Simulation summary

* molybdenum substituting for nickel at the Σ5 (310)[001] symmetric tilt grain boundary in fluorite NiSi2, most compressed Ni substitutional site, solute coverage 1/0.92 nm⁻²: DFT (r2SCAN) (remark: not checked against measurements) ΔE_seg from a substitutional site in bulk NiSi2 (negative = attractive) 1.09 eV
* As substituting for Si at the metastable form of the coincidence interface of Si-terminated NiSi2(111) with N-terminated TiN(111), Si-site substitutional solute 1.2 Å off the interface plane, 1 solute per 0.88 nm², 7:12 surface-cell ratio, 10.9° in-plane rotation, TiN under -2.8% and -2.8% strain: DFT (r2SCAN) (remark: not checked against measurements; an idealized interface, with no sites tried inside the TiN; the clean interface may be only metastable) ΔE_seg from a substitutional site in bulk NiSi2 (negative = attractive) -0.28 eV